Calculated properties

| Crystal | System | Functional | Remark | Result |
|---|---|---|---|---|
| amorphous HfO2 with 6.7 OH per 100 Å² of surface | reaction O-[C3H9Si]* + MoO2Cl2 → O-MoOCl2(O[C3H9Si])* at a full inhibitor layer of (dimethylamino)trimethylsilane (bound by SiMe3(NMe2) + H* → SiC3H9* + C2H7N; 2.5 per nm²), A = 1.19 nm², P = 10 Pa | transition-state theory on rev-vdW-DF2//r2SCAN+rVV10 | not checked against measurements; an unconfirmed saddle; one patch of a glass that a learned potential made; with estimated vibrations | log10 of the rate constant of the reaction from the adsorbed state in s⁻¹ (400 °C) 2.7 |
| amorphous Si3N4 surface with 4.3 NH2 nm⁻² and 4.3 NH nm⁻² | reaction N-H* + HfCpCl3 → N-Hf(C5H5)Cl2* + HCl (HfCpCl3 = trichloro(cyclopentadienyl)hafnium) at a full inhibitor layer of acetylacetone (enol) (bound by Hacac + NH2* → C5H7O2* + NH3; 3.4 per nm²), A = 1.16 nm², P = 10 Pa | transition-state theory on ωB97M-V//r2SCAN+rVV10 | not checked against measurements; from a constrained structure, not a true saddle; its edge-sharing tetrahedra may be unusually reactive; one patch of a glass that a learned potential made; the slab has a lower form; with estimated vibrations | log10 of the rate constant of the reaction from the adsorbed state in s⁻¹ (250 °C) -45.2 |
| methylated amorphous SiO2 (a model of SiOCH), with 2.8 Si-CH3 and 1.4 OH per nm² | reaction O-H* + SiH2I2 → O-SiHI2* + H2, 1.45 nm² cell, gas at 10 Pa | transition-state theory on optB88-vdW//r2SCAN+rVV10 | r2SCAN+rVV10 missed its lab check on sticking probabilities; one patch of a glass that a learned potential made; the slab may have a lower form; with estimated vibrations | log10 of the rate constant of the reaction from the adsorbed state in s⁻¹ (250 °C) -3.0 |
| clean (110) surface of tungsten | reaction Mo(CO)6 → Mo(CO)5* + CO* at a full inhibitor layer of bis(dimethylamino)dimethylsilane (bound by SiMe2(NMe2)2 → SiC4H12N* + C2H6N*; 1.3 per nm²), less one molecule per cell,, A = 1.48 nm², P = 10 Pa | transition-state theory on optB88-vdW//r2SCAN+rVV10 | not checked against measurements; an unconfirmed saddle; with estimated vibrations | log10 of the rate constant of the reaction from the adsorbed state in s⁻¹ (250 °C) 12.1 |
| amorphous Al2O3 with 7.2 OH per nm² | reaction O-H* + HfCp2Cl2 → O-Hf(C5H5)Cl2* + CpH (HfCp2Cl2 = dichlorobis(cyclopentadienyl)hafnium), 1.11 nm² cell, gas at 10 Pa | transition-state theory on ωB97M-V//r2SCAN+rVV10 | r2SCAN+rVV10 missed its lab check on sticking probabilities; one patch of a glass that a learned potential made; the slab has a lower form; with estimated vibrations | log10 of the rate constant of the reaction from the adsorbed state in s⁻¹ (250 °C) 1.7 |
| amorphous TiO2 with 4.1 OH per 100 Å² of surface | reaction Ru(tmm)(CO)3 → Ru(tmm)(CO)2* + CO (Ru(tmm)(CO)3 = tricarbonyl(trimethylenemethane)ruthenium) at a full inhibitor layer of butylphosphonic acid (bound by BuPO3H2 + OH* → PC4H10O3* + H2O; 3.4 per nm²), A = 1.46 nm², P = 10 Pa | transition-state theory on HSE06-D3(BJ)//r2SCAN+rVV10 | not checked against measurements; one patch of a glass that a learned potential made; with estimated vibrations | log10 of the rate constant of the reaction from the adsorbed state in s⁻¹ (250 °C) -10.6 |
| clean (111) surface of copper | reaction Ru(EtCp)2 → Ru(EtCp)* + EtCp* (Ru(EtCp)2 = bis(ethylcyclopentadienyl)ruthenium) at a full inhibitor layer of aniline (bound by aniline → C6H6N* + ½ H2; 5.4 per nm²), less one molecule per cell,, A = 1.48 nm², P = 10 Pa | transition-state theory on rev-vdW-DF2//r2SCAN+rVV10 | not checked against measurements; a surface atom is drawn up, over an unknown barrier; from a constrained structure, not a true saddle; the top may be a constrained point on the way into the layer; with estimated vibrations | log10 of the rate constant of the reaction from the adsorbed state in s⁻¹ (250 °C) -37.9 |
| clean (0001) surface of ruthenium | reaction Ta(NMe2)5 → Ta(NMe2)4* + NMe2* (Ta(NMe2)5 = pentakis(dimethylamido)tantalum) at a full inhibitor layer of butanethiol (bound by BuSH → C4H9S* + ½ H2; 5.7 per nm²), A = 1.57 nm², P = 10 Pa | transition-state theory on optB88-vdW//r2SCAN+rVV10 | not checked against measurements; a surface atom is drawn up, over an unknown barrier; from a constrained structure, not a true saddle; the top may be a constrained point on the way into the layer; with estimated vibrations | log10 of the rate constant of the reaction from the adsorbed state in s⁻¹ (250 °C) -53.2 |
| clean (100) surface of TiN | reaction [C2H3O2]* + Ru(chd)(CO)3 → [C2H3O2]Ru(chd)(CO)2* + CO (Ru(chd)(CO)3 = tricarbonyl(1,3-cyclohexadiene)ruthenium) at a full inhibitor layer of acetic acid (bound by AcOH → C2H3O2* + ½ H2; 5.6 per nm²), less one molecule per cell,, A = 1.78 nm², P = 10 Pa | transition-state theory on rev-vdW-DF2//r2SCAN+rVV10 | not checked against measurements; from a constrained structure, not a true saddle; its electronic state is in doubt; with estimated vibrations | log10 of the rate constant of the reaction from the adsorbed state in s⁻¹ (250 °C) -20.5 |
| NH2/OH/NH-terminated amorphous Si2N2O (1.7, 3.4 and 3.4 groups/nm², respectively) | reaction O-[C3H9Si]* + MoO2Cl2 → O-MoOCl2(O[C3H9Si])* at a full inhibitor layer of (dimethylamino)trimethylsilane (bound by SiMe3(NMe2) + H* → SiC3H9* + C2H7N; 2.5 per nm²), A = 1.18 nm², P = 10 Pa | transition-state theory on optB88-vdW//r2SCAN+rVV10 | not checked against measurements; its edge-sharing tetrahedra may be unusually reactive; one patch of a glass that a learned potential made; the slab has a lower form; with estimated vibrations | log10 of the rate constant of the reaction from the adsorbed state in s⁻¹ (400 °C) -1.9 |
| clean (110) surface of molybdenum | reaction Ru(tmm)(CO)3 → C7H5O3Ru* + H* (by C-H scission; Ru(tmm)(CO)3 = tricarbonyl(trimethylenemethane)ruthenium) at a full inhibitor layer of 3-hexyne (bound by hexyne → C6H9* + ½ H2; 3.3 per nm²), A = 1.54 nm², P = 10 Pa | transition-state theory on rev-vdW-DF2//r2SCAN+rVV10 | not checked against measurements; with estimated vibrations | log10 of the rate constant of the reaction from the adsorbed state in s⁻¹ (250 °C) -10.3 |
| hydroxylated monoclinic ZrO2(-111), with 4.5 bridging OH per nm², carrying the product of O-H* + RuCp2 → O-Ru(C5H5)* + CpH | reaction Ru(C5H5)* + H2 → RuH* + CpH, 1.33 nm² cell, gas at 10 Pa | transition-state theory on HSE06-D3(BJ)//r2SCAN+rVV10 | not checked against measurements; a lower path may exist; the precursor's own reaction is doubtful; with estimated vibrations | log10 of the rate constant of the reaction from the adsorbed state in s⁻¹ (250 °C) -9.5 |